Computed values

crystal; functional; d(Pt)_min at the bottom of the step [Å]; Bader charge at the step's foot [e]; magnitude of the Hirshfeld spin moment at the step's foot [Bohr magnetons]
isolated Pd adatom at the B-type step (triangular microfacet) on Pt(111); PBEsol; 2.57; 0.11; 0.00